First-principles data

Crystal, Symmetry, Functional, Remark, ΔEf [eV per atom]
CuZnAlP2, No. 47, PBE+D3(BJ), -, 0.15
Lu2PtCoC2, No. 47, DFT (PBE), doubtful: it includes the strain energy of another functional's geometry, -0.43
NiFe, No. 166, DFT (PBEsol), -, 0.01
TlS, I4/mcm, DFT (PBE), -, -0.09